DFT results

Task: estimate the r2SCAN+rVV10 result for a neutral In atom on Ga's site in clean GaAs(110) with its in-plane lattice constants changed by +3.0% (slab model with a 1.44 nm² lateral cell) (remark: this method missed its lab check).
Answer: ΔE_seg from layer 6 to the surface layer, negative when the atom prefers the surface layer -0.14 eV, segregation energy from the sixth atomic layer to the second atomic layer, negative if favourable -0.05 eV, E_seg (layer 6 → layer 3), negative if favorable -0.03 eV and energy change on moving the atom from the sixth to the fourth layer 0.01 eV

Task: estimate the rev-vdW-DF2//r2SCAN+rVV10 result for a neutral Bi atom on As's site in clean GaAs (110) (slab model with a 1.35 nm² lateral cell) (remark: r2SCAN+rVV10 missed its lab check).
Answer: ΔE_seg from layer 6 to the surface layer, negative when the atom prefers the surface layer -0.83 eV, segregation energy from the sixth atomic layer to the second atomic layer, negative if favourable -0.16 eV, E_seg (layer 6 → layer 3), negative if favorable -0.13 eV and energy change on moving the atom from the sixth to the fourth layer -0.03 eV

Task: estimate the HSE06-D3(BJ)//r2SCAN+rVV10 result for a neutral As atom on N's site in clean GaN(10-10) (1.32 nm² cell) (remark: r2SCAN+rVV10 missed its lab check).
Answer: ΔE_seg from layer 6 to the surface layer, negative when the atom prefers the surface layer -2.96 eV, segregation energy from the sixth atomic layer to the second atomic layer, negative if favourable -0.78 eV, E_seg (layer 6 → layer 3), negative if favorable -0.38 eV and energy change on moving the atom from the sixth to the fourth layer -0.08 eV

Q: What does HSE06-D3(BJ)//r2SCAN+rVV10 give for a neutral O atom on P's site in clean InP (110) (slab model with a 1.47 nm² lateral cell) (remark: r2SCAN+rVV10 missed its lab check)?
A: The ΔE_seg from layer 6 to the surface layer, negative when the atom prefers the surface layer is -0.90 eV, the segregation energy from the sixth atomic layer to the second atomic layer, negative if favourable is -0.22 eV, the E_seg (layer 6 → layer 3), negative if favorable is 0.05 eV and the energy change on moving the atom from the sixth to the fourth layer is -0.04 eV.

Task: estimate the RPBE//r2SCAN+rVV10 result for a neutral Si atom on Al's site in clean AlAs(110) (1.36 nm² cell) (remark: r2SCAN+rVV10 missed its lab check).
Answer: ΔE_seg from layer 6 to the surface layer, negative when the atom prefers the surface layer -0.64 eV, segregation energy from the sixth atomic layer to the second atomic layer, negative if favourable -0.42 eV, E_seg (layer 6 → layer 3), negative if favorable -0.38 eV and energy change on moving the atom from the sixth to the fourth layer -0.24 eV

Q: What does ωB97M-V//r2SCAN+rVV10 give for a neutral Al atom on In's site in clean InSb (110) (slab model with a 1.80 nm² lateral cell) (remark: r2SCAN+rVV10 missed its lab check)?
A: The ΔE_seg from layer 6 to the surface layer, negative when the atom prefers the surface layer is 0.23 eV, the segregation energy from the sixth atomic layer to the second atomic layer, negative if favourable is -0.02 eV, the E_seg (layer 6 → layer 3), negative if favorable is -0.01 eV and the energy change on moving the atom from the sixth to the fourth layer is 0.00 eV.